According to HSE, interstitial C (C_i) in zincblende boron monophosphide (#216) (+1 charge state with 1 unpaired e⁻) (remark: from a small supercell, whose images affect the defect strongly) has a shortest C–B interatomic distance of 1.44 angstrom, a C–B stretching force constant for the nearest B atom of 33.3 eV/Å², a d(C–P) for the 2 closest P atoms of 1.75 angstrom and a force constant k of the C–P stretch (2 nearest P atoms) of 18.7 eV/Å².